Simulation summary

Calculations on triclinic C10H12Cl4CoN2 (P-1) with r2SCAN+rVV10 yield a ΔE to next VB (same spin) of 0.00 eV and a ΔE to VB top of opposite spin of 0.93 eV.